Crystal & Space group & Case & Theory & Result & experimental value \\
\hline
ordered Ta0.5Nb0.5V2 & F-43m & - & MACE-MPA-0 (machine-learned potential) & longitudinal speed of sound in a polycrystal 6.123 km/s; transverse speed of sound in a polycrystal 3.233 km/s; elastic Debye temperature 434.7 K & - \\
beta-Ga2Se3 & - & +1.5% biaxial strain in the (010) plane & DD-RSH-CAM & calculated band gap 2.4 eV & unstrained Ga2Se3 (β, Cc): band gap 1.98 eV (300 K, electrical) \\